Calculated properties

compound; space group; functional; remark; formation energy referenced to the Cm phases of GaAlSb2 and GaAlAs2 [meV per atom]
GaAlSbAs; Cm, no. 8; LDA; doubtful: it includes the strain energy of another functional's geometry; 12.00